Compound	Space group	Theory	Result
Ti$_{4}$GaSn	P$\bar{6}$m2	DFT (r2SCAN)	volume 17.2 Å³/atom
ScAsS$_{4}$	I$\bar{4}$	DFT (LDA)	hole mass (harmonic mean over directions) 0.740 m_e